First-principles data

| Formula | Space group | Case | Functional | Remark | ¹⁴N A-tensor eigenvalue of smallest magnitude [MHz] | Intermediate-magnitude principal value of the ¹⁴N hyperfine tensor [MHz] | Principal ¹⁴N hyperfine coupling constant of largest magnitude [MHz] | Core contribution to A_iso(¹⁴N) [MHz] |
|---|---|---|---|---|---|---|---|---|
| wurtzite aluminum nitride | - | carbon interstitial defect, charge +3, spin 1/2, about C3v symmetry, nucleus: N with 4 Al at 1.85 to 1.92 Å, 4.54 Å from the atom with the most spin, mean of 3 alike | HSE | this charge is never the stable one; a lower, rearranged state exists | 1.76 | 1.77 | 3.05 | -0.35 |
| wurtzite gallium nitride | No. 186 | complex of gallium-site iron and a nitrogen vacancy, charge +3, spin 5/2, about C3v symmetry, nucleus: N with 1 Fe at 1.90 Å and 3 Ga at 1.94 to 2.00 Å, 1.9 Å from the atom with the most spin, mean of 3 alike | HSE | - | 2.63 | 3.41 | 5.15 | -1.86 |
| β-silicon nitride | - | nitrogen-site phosphorus, charge -1, spin 1/2, on the N site with 3 Si at a mean 1.74 Å, about C1 symmetry, nucleus: N with 3 Si at 1.70 to 1.75 Å, 1.75 Å from the atom with the most spin | HSE | this charge is never the stable one | 75.8 | 76.2 | 86.3 | -1.77 |
| Si2N2O | Cmc21 | C on N's site next to a vacancy of N, charge +3, spin 1/2, about C1 symmetry, nucleus: N with 3 Si at 1.64 to 1.76 Å, 2.88 Å from the atom with the most spin | HSE | - | 4.30 | 4.44 | 9.97 | -1.61 |